* beta-quartz GeO2: DFT (PBE) E − E(C2/c) 34.93 meV/atom